compound & symmetry & case & method & remark & result \\
\hline
AuAl2 & Fm-3m & free-standing 1.49 nm thick (110) film, 7 atomic layers, 300 K, current along [001] & PBEsol on rescaled r²SCAN geometries & not checked against measurements & ballistic conductance per unit width G/W 12.4 G₀/nm; area-specific ballistic conductance G_bal/A 0.645 ×10¹⁵ S/m²; ballistic conductance per unit area relative to bulk 0.869; fraction of bulk conductivity at the same constant scattering time 0.615 \\
the gas-phase dissociation Pt(CO)2(NCMe)⁺ (rearranged) → Pt(CO)2 + MeCN⁺ & - & NCMe: acetonitrile & ωB97M-V//ωB97X-D3(BJ) & not checked against measurements & reaction energy for dissociation at 0 K 5.13 eV \\
amorphous 5:1:6 indium-gallium-zinc oxide & - & In atom (bonded to 6 O at 2.15 to 2.25 Å), defect-free, melt-quenched sample 7 & LAK on r²SCAN geometries & such values missed their lab check, which had only other elements; a learned potential made the glass & QCC C_Q for In-115 -143 MHz \\
clean h-La2O3(0001) surface & - & ordered monolayer of the thiol C4H10S (R-SH → RS* + H*, R = butyl, H* on a surface anion), 4.99 molecules/nm², 2 per cell & r²SCAN+rVV10 on rev-vdW-DF2 geometries & not checked against measurements; includes a rearrangement of the surface & energy of reaction per attached molecule starting from the unfunctionalised substrate and the gas (negative if downhill) -1.42 eV \\
alpha-quartz GeO2 & P3_121 & hydrogen interstitial paired with a germanium vacancy (H_i–V_Ge), charge 0, C1 symmetry, local vibrational mode: the 2nd highest of 4, mostly of atoms other than the defect's H and O, in a phonon gap & r2SCAN & its lab check passed, but had no case like this & mode frequency (harmonic) 762 cm^-1; harmonic wavenumber after ¹⁶O → ¹⁸O isotopic substitution of one oxygen atom 0.97 Å from the defect's hydrogen 728 cm^-1 \\
alpha-Al2O3 & R-3c & oxygen vacancy paired with carbon replacing oxygen (V_O–C_O), spin-polarized, total moment 0 μB at charge state +2 and 1 μB at charge state +1, not the lowest-energy structure but a metastable one at charge state +2 & HSE06 & a lower electronic state was found; such values missed their lab check & ΔE_rel at q = +2, initial geometry q = +1 1.41 eV; ΔE_rel at q = +1, initial geometry q = +2 3.35 eV \\
a free-standing (100) film of 6 cation layers cut from polar orthorhombic (Pca21) Hf0.5Zr0.5O2 & - & polar axis c, Hf and Zr in alternate planes, 1×2 cell, bare, doped with 2 Ga for Hf and 1 O vacancy per 51 Å² cell, dopants in the outermost cation layer at the face with the lower vacuum level before doping & r²SCAN+rVV10 & not checked against measurements; the doped film is only metastable; the k-mesh can miss a band edge & ionisation energy at the face with the higher vacuum level before doping 7.59 eV; IP (face with the lower vacuum level prior to doping) 7.64 eV; electron affinity at the face with the higher vacuum level before doping 3.54 eV; electron affinity at the face with the lower vacuum level before doping 3.60 eV; computed energy gap (counting any surface states) 4.0 eV \\
Cl segregated at the Σ5 (210)[001] symmetric tilt grain boundary in bcc W & - & Γ = 1/0.90 atoms/nm² & r2SCAN & this method missed its lab check & impurity segregation energy from substitutional solution in bulk tungsten, energetically most favourable site (negative if bound) -3.38 eV \\